We ran HSE06+SOC on conduction-band electrons in magnesium platinum oxide (MgPtO3) in R3c and found that its Seebeck coefficient at 900 K (doping 1e+18 per cm³) is -817 μV/K, its Seebeck coefficient at 900 K (doping 1e+19 per cm³) is -618 μV/K, its Seebeck coefficient at 900 K (doping 1e+20 per cm³) is -420 μV/K and its Seebeck coefficient at 900 K (doping 1e+21 per cm³) is -225 μV/K.
We ran r²SCAN on La2 N2 Se1 in C2/c and found that its mean on site force constant (La) is 154 N/m, its mean on site force constant (N) is 237 N/m and its mean on site force constant (Se) is 90 N/m.
We ran HSE06+SOC on electrons in PbSbF7 in P-1 and found that its Seebeck coefficient at 600 K (doping 1e+18 per cm³) is -617 μV/K, its Seebeck coefficient at 600 K (doping 1e+19 per cm³) is -420 μV/K, its Seebeck coefficient at 600 K (doping 1e+20 per cm³) is -229 μV/K and its Seebeck coefficient at 600 K (doping 1e+21 per cm³) is -68 μV/K.
We ran r²SCAN on X1-Nd2SiO5 and found that its highest phonon frequency is 1040 cm-1, its highest longitudinal phonon frequency at gamma is 1035 cm-1, its mean phonon frequency is 391 cm-1, its Debye temperature of the mean phonon frequency is 751 K, its widest phonon gap is 278 cm-1 and its zero point energy is 72.8 meV/atom.
When Sc4Sb3Se in Cmmm is calculated with PBEsol+SOC, the electron phonon coupling lambda is 0.21, the three lowest branches share of lambda is 13 %, the superconducting temperature is 0.00 K, the superconducting temperature anisotropic is 0.00 K, the Sommerfeld coefficient with phonon enhancement is 7.1 mJ/(K² mol of formula units) and the states of both spins at Fermi level is 0.31 per eV per atom.
We ran r²SCAN+U and HSE06 on Ho2NiB4O10 in P21/c and found that its static permittivity is 9.4.
When holes in rock-salt ScN in Fm-3m is calculated with HSE06+SOC, the highest power factor over relaxation time (300 K) is 9.4 ×10¹⁰ W/(m K² s), the highest power factor over relaxation time (600 K) is 27 ×10¹⁰ W/(m K² s) and the highest power factor over relaxation time (900 K) is 48 ×10¹⁰ W/(m K² s).
We ran HSE06+SOC on holes in SrLa2Se4 in I-42d and found that its Seebeck coefficient at 900 K (doping 1e+18 per cm³) is 701 μV/K, its Seebeck coefficient at 900 K (doping 1e+19 per cm³) is 503 μV/K, its Seebeck coefficient at 900 K (doping 1e+20 per cm³) is 310 μV/K and its Seebeck coefficient at 900 K (doping 1e+21 per cm³) is 141 μV/K.